[PBE0@PBE] wurtzite AlAs (P63mc), (11-20) slab, 8.0 Å film: ionization potential = 6.3 eV [experimental value: AlAs (F-43m): ionisation energy 6 eV]